Simulation summary

According to r2SCAN+rVV10, Na3N (Pm-3m) has an average net Bader charge per Na atom of 0.73 e and an average net Bader charge per N atom of -2.18 e.

At the r2SCAN+U level, SrCdCo2F8 (Cmmm) shows an average net Bader charge per Sr atom of 1.72 e, an average net Bader charge per Cd atom of 1.51 e, an average net Bader charge per Co atom of 1.56 e and an average net Bader charge per F atom of -0.79 e.

According to DFT (r2SCAN), Sc3Au11 (Immm) has an average net Bader charge per Sc atom of 1.74 e and an average net Bader charge per Au atom of -0.47 e.

At the r2SCAN+rVV10 level, AgCN (R3m) shows an average net Bader charge per Ag atom of 0.59 e, an average net Bader charge per C atom of 0.87 e and an average net Bader charge per N atom of -1.46 e.

At the DFT (r2SCAN) level, Zn3Ga3Sn (P63/mmc) shows an average net Bader charge per Zn atom of 0.01 e, an average net Bader charge per Ga atom of -0.04 e and an average net Bader charge per Sn atom of 0.10 e.

According to DFT (r2SCAN), SmCoGa4 (Cmcm) has an average net Bader charge per Sm atom of 1.44 e, an average net Bader charge per Co atom of -0.68 e and an average net Bader charge per Ga atom of -0.19 e.

According to DFT (r2SCAN), VCoRhZn (F-43m) has an average net Bader charge per V atom of 1.15 e, an average net Bader charge per Co atom of -0.24 e, an average net Bader charge per Rh atom of -1.09 e and an average net Bader charge per Zn atom of 0.17 e.

According to DFT (r2SCAN), Ba3Pt3Zn (C2/m) has an average net Bader charge per Ba atom of 1.22 e, an average net Bader charge per Pt atom of -1.29 e and an average net Bader charge per Zn atom of 0.23 e.

According to DFT (r2SCAN), Li5TcN4 (Pmmn) has an average net Bader charge per Li atom of 0.87 e, an average net Bader charge per Tc atom of 1.92 e and an average net Bader charge per N atom of -1.57 e.

At the DFT (r2SCAN) level, Y6CoCu5 (Immm) shows an average net Bader charge per Y atom of 1.49 e, an average net Bader charge per Co atom of -1.54 e and an average net Bader charge per Cu atom of -1.49 e.

At the r2SCAN+rVV10 level, Ag3ReBr7 (Cm) shows an average net Bader charge per Ag atom of 0.50 e, an average net Bader charge per Re atom of 1.46 e and an average net Bader charge per Br atom of -0.42 e.

At the DFT (r2SCAN) level, Sr4Rh3O10 (I4/mmm) shows an average net Bader charge per Sr atom of 1.62 e, an average net Bader charge per Rh atom of 1.65 e and an average net Bader charge per O atom of -1.14 e.

According to DFT (r2SCAN), Y6C2Te3Se (C2/m) has an average net Bader charge per Y atom of 1.74 e, an average net Bader charge per C atom of -2.40 e, an average net Bader charge per Te atom of -1.38 e and an average net Bader charge per Se atom of -1.52 e.

At the r2SCAN+rVV10 level, C13H9NO4 (P-1) shows an average net Bader charge per C atom of 0.18 e, an average net Bader charge per H atom of 0.08 e, an average net Bader charge per O atom of -0.84 e and an average net Bader charge per N atom of 0.27 e.

According to DFT (r2SCAN), Ti2V2W3 (R-3m) has an average net Bader charge per Ti atom of 1.16 e, an average net Bader charge per V atom of 0.48 e and an average net Bader charge per W atom of -1.09 e.

According to DFT (r2SCAN), Ba2CuGa5 (Cmcm) has an average net Bader charge per Ba atom of 1.24 e, an average net Bader charge per Cu atom of -0.47 e and an average net Bader charge per Ga atom of -0.40 e.

At the DFT (r2SCAN) level, Y4CoSn (C2/c) shows an average net Bader charge per Y atom of 1.19 e, an average net Bader charge per Co atom of -2.41 e and an average net Bader charge per Sn atom of -2.35 e.

At the DFT (r2SCAN) level, La3AsO3 (C2/m) shows an average net Bader charge per La atom of 1.97 e, an average net Bader charge per As atom of -1.75 e and an average net Bader charge per O atom of -1.39 e.

At the DFT (r2SCAN) level, CoNi2P (Pnma) shows an average net Bader charge per Co atom of 0.41 e, an average net Bader charge per Ni atom of 0.05 e and an average net Bader charge per P atom of -0.52 e.

At the DFT (r2SCAN) level, Ti2Pd2Zn (P4/mbm) shows an average net Bader charge per Ti atom of 1.45 e, an average net Bader charge per Pd atom of -1.38 e and an average net Bader charge per Zn atom of -0.13 e.

At the DFT (r2SCAN) level, SrAl8 (I4/mmm) shows an average net Bader charge per Sr atom of 1.12 e and an average net Bader charge per Al atom of -0.14 e.

At the DFT (r2SCAN) level, BaCu2S2 (P-3m1) shows an average net Bader charge per Ba atom of 1.34 e, an average net Bader charge per Cu atom of 0.47 e and an average net Bader charge per S atom of -1.14 e.

According to r2SCAN+rVV10, CdIn2Br4 (Pbam) has an average net Bader charge per Cd atom of 1.09 e, an average net Bader charge per In atom of 0.72 e and an average net Bader charge per Br atom of -0.63 e.

According to DFT (r2SCAN), NbCoAl (Amm2) has an average net Bader charge per Nb atom of 0.69 e, an average net Bader charge per Co atom of -1.75 e and an average net Bader charge per Al atom of 1.06 e.

At the DFT (r2SCAN) level, Ca2MgPtO6 (C2/m) shows an average net Bader charge per Ca atom of 1.62 e, an average net Bader charge per Mg atom of 1.76 e, an average net Bader charge per Pt atom of 1.97 e and an average net Bader charge per O atom of -1.16 e.

At the DFT (r2SCAN) level, SrNbH5 (Pnnm) shows an average net Bader charge per Sr atom of 1.54 e, an average net Bader charge per Nb atom of 1.38 e and an average net Bader charge per H atom of -0.58 e.

According to r2SCAN+rVV10, Y4GeBiTe2 (P2/m) has an average net Bader charge per Y atom of 1.71 e, an average net Bader charge per Ge atom of -2.17 e, an average net Bader charge per Bi atom of -1.75 e and an average net Bader charge per Te atom of -1.46 e.

According to r2SCAN+rVV10, Fr2Mg2Te3 (C2/m) has an average net Bader charge per Fr atom of 0.77 e, an average net Bader charge per Mg atom of 1.61 e and an average net Bader charge per Te atom of -1.58 e.

According to DFT (r2SCAN), GeO2 (P6322) has an average net Bader charge per Ge atom of 2.59 e and an average net Bader charge per O atom of -1.30 e.

At the r2SCAN+rVV10 level, C3H3CsN2O3S (P21/c) shows an average net Bader charge per Cs atom of 0.92 e, an average net Bader charge per C atom of 0.26 e, an average net Bader charge per O atom of -1.43 e, an average net Bader charge per N atom of -0.81 e, an average net Bader charge per H atom of 0.26 e and an average net Bader charge per S atom of 3.45 e.

At the r2SCAN+rVV10 level, BaSn2O3 (C2/m) shows an average net Bader charge per Ba atom of 1.60 e, an average net Bader charge per Sn atom of 1.22 e and an average net Bader charge per O atom of -1.35 e.

At the r2SCAN+rVV10 level, GdAuSnTe3 (Cmcm) shows an average net Bader charge per Gd atom of 1.71 e, an average net Bader charge per Au atom of -0.49 e, an average net Bader charge per Sn atom of 0.80 e and an average net Bader charge per Te atom of -0.67 e.